Computed values

Within G0W0@ωB97X-D3(BJ)//ωB97X-D3(BJ), gaseous SeMe(tBu) (name: (tert-butyl)(methyl)selenium) (remark: not checked against measurements) is found to have a vertical ionization energy from occupied level 12 (counted from the HOMO, degenerate levels as one) of 20.3 eV, a vertical ionization energy from occupied level 13 (counted from the HOMO, degenerate levels as one) of 22.5 eV, a vertical ionization energy from occupied level 14 (counted from the HOMO, degenerate levels as one) of 23.5 eV and a vertical ionization energy from occupied level 15 (counted from the HOMO, degenerate levels as one) of 25.7 eV.
Within G0W0@ωB97X-D3(BJ)//ωB97X-D3(BJ), gaseous SiCl2(NCMe) (name: (acetonitrile)dichlorosilicon) (remark: not checked against measurements) is found to have a vertical ionization energy from occupied level 12 (counted from the HOMO, degenerate levels as one) of 23.8 eV, a vertical ionization energy from occupied level 13 (counted from the HOMO, degenerate levels as one) of 24.5 eV, a vertical ionization energy from occupied level 14 (counted from the HOMO, degenerate levels as one) of 26.4 eV and a vertical ionization energy from occupied level 15 (counted from the HOMO, degenerate levels as one) of 30.7 eV.